Computed values

Crystal & Symmetry & Case & Theory & Remark & Result & expt. \\
\hline
copper germanide Cu$_7$Ge & No. 225 & +1.5% [110]/[001] shear strain & BEEF-vdW & - & density of states within about 0.2 eV of the Fermi level 0.269 states/eV per atom; energy relative to the unstrained cell 0.646 meV/atom; shear stress 1.099 GPa & - \\
Na$_{2}$Li$_{2}$Cd$_{2}$Se$_{3}$S & No. 5 & - & DFT (r2SCAN) & - & hole mass (harmonic mean over directions) 0.641 m_e & - \\
scandium aluminum phosphide ScAl$_4$P$_5$ & No. 82 & with the lattice vectors of ScAl$_4$As$_5$ & B1WC & - & calculated smallest direct gap 2.813 eV & - \\
ScPtAgIn intermetallic & No. 216 & - & DFT-PBEsol & - & volume 17.8 Å³ per atom & - \\
Pt$_3$Ni$_2$Au intermetallic & No. 123 & external pressure of 7.5 GPa & SevenNet-0 (machine-learned potential) & - & lowest optical phonon at the zone centre (negative if imaginary) 42.01 cm⁻¹ & - \\
RhNiAg$_4$ intermetallic & No. 47 & - & optB86b-vdW & - & density of states within about 0.2 eV of the Fermi level 0.786 states/eV per atom; spin polarisation near the Fermi level -17.53 %; largest spin moment on one atom 0.440 μB & - \\
orthorhombic beryllium silicon nitride & - & external pressure of 2.5 GPa & hybrid DFT (HSE06) & - & calculated band gap 6.50 eV & - \\
LiSr$_2$O$_6$I & No. 148 & - & SevenNet-l3i5+D3(BJ) (machine-learned potential) & - & elastic constant C11 122.0 GPa; elastic constant C12 96.94 GPa; elastic constant C13 50.00 GPa; elastic constant C33 175.2 GPa; elastic constant C44 37.21 GPa & - \\
sodium silver sulfide NaAgS & No. 216 & - & PBEsol+D3(BJ) & - & volume 18.9 Å³ per atom & - \\
ScTiFe4 & F-43m & - & LDA (VWN) & doubtful & calculated band gap 0.00 eV & - \\
VPd2Ni & P4/mmm & - & hybrid DFT (HSE06) & - & volume 13.3 Å³ per atom & - \\
CaAgLaGa intermetallic & No. 216 & - & DFT-PBEsol & - & volume 25.1 Å³ per atom & - \\
CoIn intermetallic & No. 221 & - & DFT-PBEsol & - & density of states within about 0.2 eV of the Fermi level 0.708 states/eV per atom; mean Fermi velocity 3.237 10⁵ m/s; spin polarisation near the Fermi level 32.94 %; largest spin moment on one atom 0.315 μB & - \\
Pt$_3$RhCu$_2$Al$_6$ intermetallic & No. 107 & - & DFT (r2SCAN) & - & density 9.824 g/cm³; mean distance to the nearest neighbour 2.591 Å; lattice constant a 4.335 Å; lattice constant c 17.58 Å; mean distance from Rh to its 8 nearest neighbours 2.615 Å; mean distance from Pt to its 8 nearest neighbours 2.631 Å & - \\
silver antimonide Ag$_2$Sb & No. 15 & - & DFT-PBEsol & - & longitudinal speed of sound in a polycrystal 3.330 km/s; transverse speed of sound in a polycrystal 1.075 km/s; elastic Debye temperature 135.0 K & - \\
zinc-blende magnesium selenide & - & -1.5% isotropic strain within the (110) plane & SCAN & - & volume 25.7 Å³ per atom & - \\
Cs$_2$CaClI$_3$ & No. 71 & - & MACE-MPA-0 (machine-learned potential) & - & energy of formation -1.90 eV per atom & - \\
ordered In$_{0.5}$Ga$_{0.5}$As$_{0.25}$Sb$_{0.75}$ & No. 115 & with the lattice vectors of In$_2$Al$_2$AsSb$_3$ & DFT (r2SCAN) & - & lowest optical phonon at the zone centre (negative if imaginary) 44.87 cm⁻¹ & - \\
Ba2Zn2Sb2O & P63/mmc & - & HSE12s & - & calculated band gap 1.04 eV & - \\
Cd$_5$Cu intermetallic & No. 164 & with the lattice vectors of Ag$_5$Cu & optPBE-vdW & - & calculated band gap 0.00 eV & - \\
sodium lithium zinc oxide NaLiZnO$_2$ & No. 156 & - & PET-OMat-S (machine-learned potential) & - & volume 11.3 Å³ per atom & - \\
γ-indium monoselenide & - & external pressure of 6 GPa & revM06 & - & calculated band gap 2.76 eV & InSe (γ, R3m) at ambient pressure: band gap = 1.25 eV (single crystal, 298 K, PL peak energy, exfoliated multilayer flake about 20 nm thick, photoluminescence) \\
ordered RbAuSe$_{0.25}$S$_{0.75}$ & No. 44 & - & TASK & - & hole mass (harmonic mean over directions) 1.073 m_e & - \\
Cs2MgPbTe4 & I-42m & - & DFT-PBEsol & without LO-TO splitting & top optical phonon 233 cm⁻¹ & - \\
VO$_2$ (vanadium dioxide) & No. 225 & - & DFT-PBEsol & - & net moment 0.33 μB per atom & - \\
tungsten silicide WSi & No. 129 & +2% strain along [100], no Poisson relaxation & PET-OMAD-S (machine-learned potential) & without LO-TO splitting & top optical phonon 362 cm⁻¹ & - \\
Sr3NiO4 & R-3c & - & LDA+U & - & largest spin moment on one atom 1.508 μB & - \\
Y$_2$ZnPt$_3$ intermetallic & No. 166 & - & HISS & - & density of states within about 0.2 eV of the Fermi level 0.349 states/eV per atom & - \\
YTa$_2$Si$_2$C & No. 123 & - & SevenNet-l3i5 (machine-learned potential) & - & lowest optical phonon at the zone centre (negative if imaginary) -230.0 cm⁻¹ & - \\
tungsten gallium carbide W$_2$GaC & No. 160 & -1.2% isotropic strain within the (0001) plane & rSCAN & - & calculated band gap 0.00 eV & - \\
CuO (cupric oxide) & No. 216 & +2.4% strain along [110], no Poisson relaxation & MACE-MPA-0 (machine-learned potential) & - & energy relative to the unstrained cell 3.436 meV/atom; uniaxial stress, positive in tension 3.920 GPa & - \\
scheelite lutetium niobate & No. 88 & +1% (001) biaxial strain, out-of-plane dimension fixed & HSE12s & - & calculated smallest direct gap 5.692 eV & - \\